{"formula": "SiO2(101) (α-cristobalite, OSiMe3: 2.4 nm⁻², OH: 2.4 nm⁻²)", "case": "surface O atom (bonded to 2 Si; 2.7 Å below the surface's top heavy atom; one of 4 alike)", "xc": "r²SCAN ΔSCF on r²SCAN+rVV10 geometries", "remark": "its lab check passed, but had no case like this; one of several forms of this termination", "vacuum-referenced O 1s core-level binding energy calibrated against one experimental peak [eV]": 536.72, "O 1s relative binding energy (substrate line set to zero) [eV]": -0.55, "initial-state part of BE(O 1s) − BE(substrate O 1s) [eV]": -0.41, "final-state (screening) contribution to the O 1s binding energy shift from the substrate line [eV]": -0.14}
{"formula": "amorphous Al2O3 bearing 7.2 OH groups per square nanometer", "case": "surface O atom (bonded to 2 Al, and to C of the adsorbate; 0.9 Å below the adsorbate-free surface's top heavy atom) beside reacted CH2 (turned into CH3 (with H from the slab, on O)), adsorption density 0.90 nm⁻²", "xc": "r²SCAN ΔSCF on r²SCAN+rVV10 geometries", "remark": "one small patch, and a learned potential made the glass; the surface is metastable, as it has a lower form; other products may be lower", "O 1s XPS binding energy referred to the vacuum level of the surface before adsorption and calibrated to a single measured peak [eV]": 537.64, "O 1s relative binding energy (substrate line set to zero) [eV]": 1.61, "initial-state part of BE(O 1s) − BE(substrate O 1s) [eV]": 1.05, "final-state (screening) contribution to the O 1s binding energy shift from the substrate line [eV]": 0.56}
{"formula": "Mo(110), with half a layer of O in threefold hollows (2×1)", "case": "surface O atom (bonded to 3 Mo, and to Al of the adsorbate; 0.1 Å above the adsorbate-free surface's top heavy atom) beside intact adsorbed AlMe3, coverage 0.89 per nm²", "xc": "PBEsol ΔSCF on r²SCAN+rVV10 geometries", "remark": "its lab check passed, but had no case like this; at best metastable, as a reacted form is lower", "O 1s core-level binding energy (CLBE, Fermi-level reference, aligned to one measured peak) [eV]": 531.03}
{"formula": "monoclinic HfO2(010) between W(110) electrodes", "case": "O atom (bonded to 2 W at 2.08 to 2.29 Å and 2 Hf at 2.08 to 2.32 Å; 1.7 Å into the monoclinic HfO2(010) from the electrode's outer plane) in a stack", "xc": "LAK ΔSCF on r²SCAN geometries", "remark": "atoms' shifts narrowly missed their lab check; one small model of the interface; the oxide's binding energies are probably too high", "O 1s core-electron binding energy (CEBE) from the Fermi level, with one-line calibration to experiment [eV]": 530.48}
{"formula": "OH- and H-passivated Si(100)-2×1 (one of each per dimer, OH lining one side of the row and H the other)", "case": "O atom (in O3Ru; bonded to Ru, and to 2 Si of the surface; one of 2 alike) of reacted RuO4 (split into O2Ru (on Si) and 2 × O (on Si)), adsorption density 0.85 nm⁻²", "xc": "r²SCAN ΔSCF on r²SCAN+rVV10 geometries", "remark": "its lab check passed, but had no case like this; other products may be lower", "O 1s XPS binding energy referred to the vacuum level of the surface before adsorption and calibrated to a single measured peak [eV]": 535.99}
{"formula": "hydroxylated (-111) surface of monoclinic HfO2 with 2.3 terminal and 2.3 bridging OH groups per nm²", "case": "O atom (in C2H7OSi; bonded to H and Si, and to Hf of the surface) of the adsorbed product of the step O-SiMe2(NMe2)* + H2O → O-SiMe2(OH)* + HNMe2 (earlier: SiMe2(NMe2)2 binds at O-H and loses NMe2 as HNMe2), adsorption density 0.76 nm⁻²", "xc": "HSE06 ΔSCF on r²SCAN+rVV10 geometries", "remark": "its lab check passed, but had no case like this; the product may have lower forms", "O 1s XPS binding energy referred to the vacuum level of the surface before adsorption and calibrated to a single measured peak [eV]": 538.24, "O 1s relative binding energy (substrate line set to zero) [eV]": 3.05}
{"formula": "hydroxylated wurtzite ZnO(0001) with a bridging OH density of 5.6 × 10¹⁴ cm⁻²", "case": "surface O atom (bonded to Zn, and to Hf of the adsorbate; 0.6 Å above the adsorbate-free surface's top heavy atom) beside the adsorbed product of the step O-H* + HfCl4 → O-HfCl3* + HCl, adsorption density 0.92 nm⁻²", "xc": "HSE06 ΔSCF on r²SCAN+rVV10 geometries", "remark": "its lab check passed, but had no case like this; the slab has an unscreened polarization field; the slab's own field lowers the top's lines by roughly 0.2 eV against the substrate's; the product may have lower forms", "O 1s XPS binding energy referred to the vacuum level of the surface before adsorption and calibrated to a single measured peak [eV]": 532.40, "O 1s relative binding energy (substrate line set to zero) [eV]": -0.71}
{"formula": "(2×2)-O/Ru(0001) (0.25 ML, hcp hollow)", "case": "surface O atom (bonded to H and 2 Ru; 0.5 Å above the adsorbate-free surface's top heavy atom) beside the adsorbed product of the step H2S → SH* + H* (H2S dissociates at a bond to H), adsorption density 0.99 nm⁻²", "xc": "RPBE ΔSCF on r²SCAN+rVV10 geometries", "remark": "the product may have lower forms", "O 1s core-level binding energy (CLBE, Fermi-level reference, aligned to one measured peak) [eV]": 530.68}
{"formula": "ZrO2(-111) (monoclinic, hydroxylated, bridging OH at 4.5 nm⁻²)", "case": "surface O atom (bonded to H, and to Cl of the adsorbate; donating an H bond to O; 1.2 Å above the adsorbate-free surface's top heavy atom) beside reacted Cl2 (split into Cl (on Zr) and ClHO (with OH from the slab, on Zr)), adsorption density 0.75 nm⁻²", "xc": "r²SCAN ΔSCF on r²SCAN+rVV10 geometries", "remark": "its lab check passed, but had no case like this; other products may be lower; less sure, as electrons probably drifted into a level that the hole pulls down", "O 1s XPS binding energy referred to the vacuum level of the surface before adsorption and calibrated to a single measured peak [eV]": 537.20, "O 1s relative binding energy (substrate line set to zero) [eV]": 2.54, "final-state (screening) contribution to the O 1s binding energy shift from the substrate line [eV]": 0.55}
{"formula": "clean Rh(111)", "case": "O atom (in CO; bonded to C) of the adsorbed product of the step Ru(dmbd)(CO)3 → Ru(dmbd)(CO)2* + CO* (dmbd = 2,3-dimethylbutadiene), adsorption density 1.01 nm⁻²", "xc": "r²SCAN ΔSCF on r²SCAN+rVV10 geometries", "remark": "its lab check passed, but had no case like this; the product may have lower forms", "O 1s core-level binding energy (CLBE, Fermi-level reference, aligned to one measured peak) [eV]": 530.40}
{"formula": "amorphous Al2O3 between Mo(110) electrodes with 6.2 more O per nm²", "case": "O atom (bonded to 1 Al at 1.75 Å and 2 Mo at 2.01 to 2.20 Å; 1.7 Å into the amorphous Al2O3 from the electrode's outer plane) in a stack", "xc": "PBEsol ΔSCF on r²SCAN geometries", "remark": "atoms' shifts narrowly missed their lab check; one small model of the interface; the stack has a lower, rebuilt form; the oxide's binding energies are probably too high", "O 1s core-electron binding energy (CEBE) from the Fermi level, with one-line calibration to experiment [eV]": 530.33}
{"formula": "bare NiSi(010), in the setting Pnma, whose b is the shortest axis", "case": "O atom (bonded to H and C, and to Si of the surface) of intact adsorbed MeOH, coverage 0.89 per nm²", "xc": "r²SCAN ΔSCF on r²SCAN+rVV10 geometries", "remark": "its lab check passed, but had no case like this; the thin slab distorts; the surface is metastable, as it has a lower form", "O 1s core-level binding energy (CLBE, Fermi-level reference, aligned to one measured peak) [eV]": 534.08}
{"formula": "pristine InP (110) facet", "case": "O atom (bonded to H and C, and to In of the surface) of intact adsorbed MeOH, adsorption density 0.68 nm⁻²", "xc": "HSE06 ΔSCF on r²SCAN+rVV10 geometries", "remark": "its lab check passed, but had no case like this", "O 1s XPS binding energy referred to the vacuum level of the surface before adsorption and calibrated to a single measured peak [eV]": 538.28}
{"formula": "gaseous tetramethoxotin (Sn(OMe)4)", "case": "O atom (bonded to C and Sn; one of 4 alike), isolated gas-phase molecule", "xc": "r²SCAN ΔSCF on r²SCAN+rVV10 geometries", "vacuum-referenced O 1s core-level binding energy calibrated against one experimental peak [eV]": 537.38, "shift in O 1s core ionisation energy relative to oxygen attached to 2 H in H2O gas [eV]": -2.52, "O 1s binding-energy shift excluding final-state relaxation, relative to O coordinated to 2 H in gaseous H2O [eV]": -0.12, "screening contribution to the O 1s binding energy shift with respect to O bound to 2 H atoms in gaseous H2O [eV]": -2.40}
{"formula": "a-HfO2/a-SiO2 MIM structure (TiN(001) electrodes, added O dose of 1.7 × 10¹⁴ atoms/cm²)", "case": "O atom (bonded to 2 Hf at 2.03 to 2.13 Å and 1 Ti at 2.08 Å; 2.8 Å from the defect's centre; 2.1 Å into the amorphous HfO2 from the electrode's outer plane) at an O vacancy (2.1 Å into the amorphous HfO2 from the electrode's outer plane) in a stack", "xc": "LAK ΔSCF on r²SCAN geometries", "remark": "atoms' shifts narrowly missed their lab check; one small model of the interface; includes a wider rearrangement of the stack; atoms move off their sites; the oxide's binding energies are probably too high", "O 1s core-electron binding energy (CEBE) from the Fermi level, with one-line calibration to experiment [eV]": 530.54}
{"formula": "bare TiN(100)", "case": "O atom (bonded to C, and to Ti of the surface; O-C 1.17 Å, O-surface Ti 2.45 Å; one of 3 alike) of intact adsorbed W(CO)6, coverage 0.86 per nm²", "xc": "r²SCAN ΔSCF on r²SCAN+rVV10 geometries", "remark": "its lab check passed, but had no case like this", "O 1s core-level binding energy (CLBE, Fermi-level reference, aligned to one measured peak) [eV]": 533.34}
{"formula": "SiO2-covered Si(111) (model #2)", "case": "mean line of the regular O atoms inside the amorphous SiO2 in a stack", "xc": "HSE06 ΔSCF", "remark": "one small model of the interface", "binding energy of the oxygen 1s core level with respect to the top of the silicon valence band, calibrated on one measured line [eV]": 532.17}
{"formula": "gaseous trifluoroacetylacetone (enol) (Htfac)", "case": "O atom (bonded to H and C; donating an H bond to O), isolated gas-phase molecule", "xc": "HSE06 ΔSCF on r²SCAN+rVV10 geometries", "vacuum-referenced O 1s core-level binding energy calibrated against one experimental peak [eV]": 539.58, "shift in O 1s core ionisation energy relative to oxygen attached to 2 H in H2O gas [eV]": -0.32}
{"formula": "pristine (0001) facet of β-phase Si3N4", "case": "O atom (bonded to C, and to Si of the surface) of intact adsorbed acetic acid, adsorption density 0.67 nm⁻²", "xc": "r²SCAN ΔSCF on r²SCAN+rVV10 geometries", "remark": "its lab check passed, but had no case like this; the surface is metastable, as it has a lower form; at best metastable, as a reacted form is lower", "O 1s XPS binding energy referred to the vacuum level of the surface before adsorption and calibrated to a single measured peak [eV]": 537.36}
{"formula": "Ir(111)-(2×2)-O (θ = 1/4, fcc sites)", "case": "surface O atom (bonded to 3 Ir, and to W of the adsorbate; 0.1 Å above the adsorbate-free surface's top heavy atom) beside reacted W(CO)6 (split into C4O4W (on Ir and O) and 2 × CO (on Ir)), adsorption density 0.98 nm⁻²", "xc": "PBEsol ΔSCF on r²SCAN+rVV10 geometries", "remark": "its lab check passed, but had no case like this; other products may be lower", "O 1s core-level binding energy (CLBE, Fermi-level reference, aligned to one measured peak) [eV]": 530.55}
{"formula": "bare amorphous InGaZnO4", "case": "surface O atom (bonded to Ga, and to Ta of the adsorbate; 0.2 Å below the adsorbate-free surface's top heavy atom) beside intact adsorbed TaCl5, coverage 0.86 per nm²", "xc": "HSE06 ΔSCF on r²SCAN+rVV10 geometries", "remark": "its lab check passed, but had no case like this; one small patch, and a learned potential made the glass; partly dissociated, with a bond stretched by over 18%; a bond of the surface opens", "O 1s XPS binding energy referred to the vacuum level of the surface before adsorption and calibrated to a single measured peak [eV]": 536.98, "O 1s relative binding energy (substrate line set to zero) [eV]": 0.93}
{"formula": "OH-terminated MgO(111) with a bridging OH density of 13.1 nm⁻²", "case": "surface O atom (bonded to H, and to O of the adsorbate; donating an H bond to O; 1.4 Å above the adsorbate-free surface's top heavy atom) beside reacted atomic O (turned into HO2 (with OH from the slab, on Mg)), adsorption density 1.09 nm⁻²", "xc": "r²SCAN ΔSCF on r²SCAN+rVV10 geometries", "remark": "other products may be lower; less sure, as electrons probably drifted into a level that the hole pulls down", "O 1s XPS binding energy referred to the vacuum level of the surface before adsorption and calibrated to a single measured peak [eV]": 536.18, "O 1s relative binding energy (substrate line set to zero) [eV]": 3.95, "final-state (screening) contribution to the O 1s binding energy shift from the substrate line [eV]": 0.25}
{"formula": "pristine NiAl (110) facet", "case": "O atom (bonded to O, and to Al and Ni of the surface; one of 2 alike) of intact adsorbed O3, adsorption density 1.08 nm⁻²", "xc": "r²SCAN ΔSCF on r²SCAN+rVV10 geometries", "remark": "its lab check passed, but had no case like this; at best metastable, as a reacted form is lower", "O 1s core-level binding energy (CLBE, Fermi-level reference, aligned to one measured peak) [eV]": 531.45}